Calculated properties

r²SCAN+rVV10 run on EuPd2Bi2 (P4/nmm, no. 129) finished: electric field gradient Vzz at Eu = 1.53 ×10²¹ V/m², Eu-site field-gradient asymmetry parameter = 0.10, magnitude of the Eu quadrupole coupling constant = 33.4 MHz, Eu NQR frequency ν_NQR (highest line) = 10.0 MHz
r²SCAN run on LaMn2Al9 (P6/mmm, no. 191) finished: electric field gradient Vzz at La = -5.10 ×10²¹ V/m², La-site field-gradient asymmetry parameter = 0.00, magnitude of the La quadrupole coupling constant = 25.4 MHz, La NQR frequency ν_NQR (highest line) = 5.45 MHz, electric field gradient Vzz at Mn = 2.53 ×10²¹ V/m², Mn-site field-gradient asymmetry parameter = 0.00
r²SCAN run on LiNiH3 (Pm-3m) finished: electric field gradient Vzz at Li = 0.00 ×10²¹ V/m², electric field gradient Vzz at Ni = 0.00 ×10²¹ V/m², electric field gradient Vzz at H = 1.28 ×10²¹ V/m², H-site field-gradient asymmetry parameter = 0.00, magnitude of the H quadrupole coupling constant = 0.088 MHz, H NQR frequency ν_NQR (highest line) = 0.066 MHz
r²SCAN run on Zr2MnNi3 (P63/mmc, no. 194) finished: electric field gradient Vzz at Zr = 1.71 ×10²¹ V/m², Zr-site field-gradient asymmetry parameter = 0.24, magnitude of the Zr quadrupole coupling constant = 7.29 MHz, Zr NQR frequency ν_NQR (highest line) = 2.16 MHz, electric field gradient Vzz at Mn = -3.24 ×10²¹ V/m², Mn-site field-gradient asymmetry parameter = 0.01
r²SCAN+rVV10 run on Na2Ca3CeSe6 (C2/m) finished: electric field gradient Vzz at Na = 0.074 ×10²¹ V/m², Na-site field-gradient asymmetry parameter = 0.11, magnitude of the Na quadrupole coupling constant = 0.187 MHz, Na NQR frequency ν_NQR (highest line) = 0.094 MHz, electric field gradient Vzz at Ce = -2.79 ×10²¹ V/m², Ce-site field-gradient asymmetry parameter = 0.68
r²SCAN+U run on FrCr(CO3)2 (R-3, no. 148) finished: electric field gradient Vzz at Fr = -50.7 ×10²¹ V/m², Fr-site field-gradient asymmetry parameter = 0.00, electric field gradient Vzz at Cr = 0.50 ×10²¹ V/m², Cr-site field-gradient asymmetry parameter = 0.00, magnitude of the Cr quadrupole coupling constant = 1.81 MHz, Cr NQR frequency ν_NQR (highest line) = 0.906 MHz
r²SCAN+rVV10 run on K3PuZr2Te6 (C2/m, no. 12) finished: electric field gradient Vzz at Zr = -2.65 ×10²¹ V/m², Zr-site field-gradient asymmetry parameter = 0.07, magnitude of the Zr quadrupole coupling constant = 11.3 MHz, Zr NQR frequency ν_NQR (highest line) = 3.38 MHz
r²SCAN+U run on Cs3Tl2PuO6 (C2/m, no. 12) finished: electric field gradient Vzz at Tl = -20.2 ×10²¹ V/m², Tl-site field-gradient asymmetry parameter = 0.95
r²SCAN run on Ti2MoSi6 (C222, no. 21) finished: electric field gradient Vzz at Ti = -1.89 ×10²¹ V/m², Ti-site field-gradient asymmetry parameter = 0.84, magnitude of the Ti quadrupole coupling constant = 11.3 MHz, Ti NQR frequency ν_NQR (highest line) = 2.23 MHz, electric field gradient Vzz at Mo = 2.33 ×10²¹ V/m², Mo-site field-gradient asymmetry parameter = 0.09
r²SCAN run on Ti3O (P-31c, no. 163) finished: electric field gradient Vzz at Ti = 1.62 ×10²¹ V/m², Ti-site field-gradient asymmetry parameter = 0.77, magnitude of the Ti quadrupole coupling constant = 9.70 MHz, Ti NQR frequency ν_NQR (highest line) = 1.95 MHz
r²SCAN run on Zr5Al3P (P63/mcm, no. 193) finished: electric field gradient Vzz at Al = 1.54 ×10²¹ V/m², Al-site field-gradient asymmetry parameter = 0.63, magnitude of the Al quadrupole coupling constant = 5.47 MHz, Al NQR frequency ν_NQR (highest line) = 1.54 MHz, electric field gradient Vzz at P = 1.82 ×10²¹ V/m², P-site field-gradient asymmetry parameter = 0.00
r²SCAN run on YTiTaO6 (yttrium titanium tantalate) (P21/c, no. 14) finished: electric field gradient Vzz at Ta = -16.0 ×10²¹ V/m², Ta-site field-gradient asymmetry parameter = 0.82, magnitude of the Ta quadrupole coupling constant = 1229 MHz, Ta NQR frequency ν_NQR (highest line) = 245 MHz
r²SCAN run on Ba2ScPd4Sn3 (P-4m2, no. 115) finished: electric field gradient Vzz at Ba = 3.15 ×10²¹ V/m², Ba-site field-gradient asymmetry parameter = 1, magnitude of the Ba quadrupole coupling constant = 18.0 MHz, Ba NQR frequency ν_NQR (highest line) = 10.4 MHz, electric field gradient Vzz at Sc = 4.07 ×10²¹ V/m², Sc-site field-gradient asymmetry parameter = 0.00
r²SCAN run on YbIn3 (Pm-3m, no. 221) finished: electric field gradient Vzz at Yb = 0.00 ×10²¹ V/m², electric field gradient Vzz at In = 9.25 ×10²¹ V/m², In-site field-gradient asymmetry parameter = 0.00, magnitude of the In quadrupole coupling constant = 173 MHz, In NQR frequency ν_NQR (highest line) = 28.8 MHz
r²SCAN+rVV10 run on dehydroxylated pyrophyllite (Al2Si4O11) (P-1) finished: electric field gradient Vzz at Al = -3.08 ×10²¹ V/m², Al-site field-gradient asymmetry parameter = 0.54, magnitude of the Al quadrupole coupling constant = 10.9 MHz, Al NQR frequency ν_NQR (highest line) = 3.12 MHz
r²SCAN run on RbNa2BO3 (Pmmn) finished: electric field gradient Vzz at Rb = -8.90 ×10²¹ V/m², Rb-site field-gradient asymmetry parameter = 0.02, magnitude of the Rb quadrupole coupling constant = 28.7 MHz, Rb NQR frequency ν_NQR (highest line) = 14.4 MHz, electric field gradient Vzz at Na = 0.83 ×10²¹ V/m², Na-site field-gradient asymmetry parameter = 0.61